Calculated properties

Au8GePb3 [P-4m2, no. 115]
functional: DFT (PBEsol)
remark: doubtful: the cell and its end members may not have kept one structure
enthalpy of mixing ΔH_mix from the Fd-3m end members Au2Pb and Au2Ge: -2.063 meV/atom

Au8Ge3Pb [P-4m2, no. 115]
functional: r2SCAN meta-GGA
remark: doubtful: the cell and its end members may not have kept one structure
enthalpy of mixing ΔH_mix from the Fd-3m end members Au2Pb and Au2Ge: -27.45 meV/atom